Computed values

DFT-LDA run on ScInAlN3 (P3m1), under uniaxial strain of +3% in the [0001] direction finished: volume = 11 Å³/atom
GFN1-xTB (tight binding) run on zinc-blende AlP, +1.5% (001) biaxial strain finished: volume = 22 Å³/atom